Simulation summary

With rev-vdW-DF2, we obtain for the band of the scissor of NH2 bonded to Si (mixed with the scissor of NH2 bonded to Hf; scissor of NH2 bonded to Hf and Si; 4 modes per cell) at the reacting site after the step N-HfCl(NH2)2* + NH3 → N-Hf(NH2)3* + HCl (earlier: HfCl4 binds at N-H and loses Cl as HCl, then NH3 replaces the grafted group's Cl with NH2, releasing HCl (twice)) on β-Si3N4(0001) (NH2: 6.0 nm⁻², NH: 6.0 nm⁻²) (simulation cell of 1.5 nm²) (remark: not checked against measurements; the product may have lower forms) an IR intensity per cell with the field normal to the surface of 86 km/mol. Calculations on the band of the skeletal bend at N bonded to two C and Hf (mixed with the Hf-N stretch of N bonded to two C and Hf; rock of CH3 bonded to N; the higher in wavenumber of 2 such; one mode per cell) at the reacting site after the step SiMe2(NMe2)2 → SiMe2(NMe2)* + NMe2* on bare m-HfO2(-111) (simulation cell of 1.3 nm²) with r²SCAN+rVV10 (remark: not checked against measurements; the product may have lower forms) yield an IR intensity per cell with the field normal to the surface of 13 km/mol.